## VCr2 in I4/mmm
BLYP results
cell volume per atom: 12.5 Å³/atom